aqueous C2H10N2²⁺, singlet, protonated at amine N ×2; ligand, in any protonation state: ethylenediamine by ωB97M-V/SMD//B3LYP-D4 with 12 explicit outer waters (remark: a structure keeps a stray imaginary mode) → mean IAO-derived total charge carried by the outer-shell waters 0.32 e
HPO4²⁻ in water, singlet, protonated at phosphoryl O; ligand, in any protonation state: phosphate by ωB97M-V/SMD//B3LYP-D4 with 12 explicit outer waters → mean IAO-derived total charge carried by the outer-shell waters -0.63 e